First-principles data

Q: What does HSE06 at r2SCAN's lattice give for C on O's site next to Zr on Ga's site in β-Ga2O3 (C2/m) (charge -1, at a 6-fold site of Ga and a 4-fold site of O, C1 symmetry)?
A: The average distance between the defect C atom and 2 neighboring Ga atoms is 1.891 Å.